DFT results

ScHfP2 [I41/amd], Y substituting for Hf, 1 in 8 by MS-PBEl => density of states within about 0.4 eV of the Fermi level 0.289 states/eV per atom
rhombohedral Ag2 Br6 Ru1 [R$\bar{3}$], 2D slab, 2L by rVV10 => mean distance to the nearest neighbour 2.606 Å, height between the outermost atoms 8.675 Å, mean spacing of the layers 5.732 Å
ordered Rb$_{0.2}$K$_{0.8}$F, thin film exposing the (110) face, roughly 11 Å in thickness, a {321} face of the cubic parent, outermost potassium substituted with cesium by hybrid DFT (HSE06) => theoretical band gap 5.86 eV
hexagonal YH$_{3}$O$_{3}$, Sr replacing Y (Sr$_{Y}$), substituted fraction x = 1/4 by DFT (LDA) (remark: doubtful: the moment doesn't fit the electron count, so bands are partly filled on this k-mesh) => net spin moment of the cell 0.571 μB, largest spin moment on one atom 0.036 μB